First-principles data

## w-AlN, nearest-neighbor v_{Al}–Zr_{Al} pair, charge -2, atom: N with 3 Al at 1.78 to 1.80 Å, 2.1 Å from the defect
r²SCAN results
ground-state partial charge on nitrogen from Bader analysis: -2.32 e
shift in the QTAIM atomic charge of N from its value in the defect-free crystal: 0.08 e

## hexagonal GaN, nearest-neighbor H_{i}–Ca_{Ga} pair, charge 0, atom: N with 1 H at 1.02 Å, 3 Ga at 2.00 to 2.01 Å and 1 Ca at 2.28 Å, 1.0 Å from the defect
r²SCAN results
ground-state partial charge on nitrogen from Bader analysis: -1.57 e
shift in the QTAIM atomic charge of N from its value in the defect-free crystal: 0.04 e

## hydroxyl-terminated monoclinic ZrO2 (-111) (terminal OH: 2.3 nm⁻², bridging OH: 2.3 nm⁻², H2O: 2.3 nm⁻²), N atom (in C9H24HfN3; bonded to 2 C and Hf; one of 2 alike) of the adsorbed product of the step O-H* + Hf(NEtMe)4 → O-Hf(NEtMe)3* + HNEtMe, surface coverage 0.75 nm⁻²
r2SCAN on r2SCAN+rVV10 geometries results
remark: the product may have lower forms
Bader effective charge of nitrogen in the ground state: -1.28 e
final-state partial charge on N from Bader analysis, including the charge of the core hole: -1.20 e
screening electrons gained by the adsorbate with the core hole (Bader count, which overstates charge transfer): 0.17
peak-to-peak variation of the initial-state nitrogen 1s shift among like atoms: 0.13 eV

## α-cristobalite SiO2(101) with 4.9 single silanols per nm², N atom (in a molecule with no bond to the surface; bonded to 2 H and N; accepting an H bond from O) of intact adsorbed tBuNHNH2, coverage 0.61 per nm²
r2SCAN on r2SCAN+rVV10 geometries results
Bader effective charge of nitrogen in the ground state: -0.82 e
final-state partial charge on N from Bader analysis, including the charge of the core hole: -0.94 e
screening electrons gained by the adsorbate with the core hole (Bader count, which overstates charge transfer): 0.12

## bare, unpassivated (-111) surface of the monoclinic polymorph of HfO2, N atom (bonded to 2 C and Si, and to Hf of the surface; one of 2 alike) of intact adsorbed SiH(NMe2)3, surface coverage 0.76 nm⁻²
r2SCAN on r2SCAN+rVV10 geometries results
Bader effective charge of nitrogen in the ground state: -1.46 e
final-state partial charge on N from Bader analysis, including the charge of the core hole: -1.29 e
screening electrons gained by the adsorbate with the core hole (Bader count, which overstates charge transfer): 0.19
peak-to-peak variation of the initial-state nitrogen 1s shift among like atoms: 0.30 eV

## adsorbate-free Mo(110), N atom (in C2H6N; bonded to 2 C, and to 2 Mo of the surface; one of 2 alike) of the adsorbed product of the step Ti(NMe2)3* → Ti(NMe2)2* + NMe2* (earlier: Ti(NMe2)4 dissociates at its bond to NMe2), surface coverage 0.89 nm⁻²
r2SCAN on r2SCAN+rVV10 geometries results
remark: the product may have lower forms
Bader effective charge of nitrogen in the ground state: -1.23 e
final-state partial charge on N from Bader analysis, including the charge of the core hole: -1.20 e
screening electrons gained by the adsorbate with the core hole (Bader count, which overstates charge transfer): 0.61
peak-to-peak variation of the initial-state nitrogen 1s shift among like atoms: 0.06 eV

## TiN(111) with a full NH adlayer extending the nitrogen sublattice, surface N atom (bonded to H and 3 Ti, and to Al of the adsorbate; 0.2 Å above the adsorbate-free surface's top heavy atom) beside the adsorbed product of the step N-H* + AlMe3 → N-AlMe2* + CH4, surface coverage 1.08 nm⁻²
r2SCAN on r2SCAN+rVV10 geometries results
remark: an idealized termination; the product may have lower forms
Bader effective charge of nitrogen in the ground state: -1.69 e
final-state partial charge on N from Bader analysis, including the charge of the core hole: -1.46 e

## beta-Si3N4, nearest-neighbor Mg_{Si}–Hf_{Si} pair, charge 0, atom: N with 1 Si at 1.65 Å, 1 Hf at 1.87 Å and 1 Mg at 1.92 Å, 1.9 Å from the defect
r²SCAN results
ground-state partial charge on nitrogen from Bader analysis: -1.91 e
shift in the QTAIM atomic charge of N from its value in the defect-free crystal: 0.40 e

## hydroxylated wurtzite ZnO(0001), with 5.6 bridging OH per nm², N atom (in C4H13N2OSn; bonded to 2 C and Sn) of the adsorbed product of the step O-Sn(NMe2)3* + H2O → O-Sn(NMe2)2(OH)* + HNMe2 (earlier: Sn(NMe2)4 binds at O-H and loses NMe2 as HNMe2), coverage 0.92 per nm²
r2SCAN on r2SCAN+rVV10 geometries results
remark: the slab has an unscreened polarization field; the product may have lower forms
Bader effective charge of nitrogen in the ground state: -1.26 e
final-state partial charge on N from Bader analysis, including the charge of the core hole: -1.18 e
screening electrons gained by the adsorbate with the core hole (Bader count, which overstates charge transfer): 0.26

## NbC in Fm-3m, interstitial N, another low site, N takes a site of C and pushes that atom out, N next to 6 Nb and 1 C, host C displaced off the lattice sites, 0.21 Å from the nearest ideal C site
r²SCAN results
q_Bader(N): -1.65 e
QTAIM atomic basin volume of N: 11.1 Å^3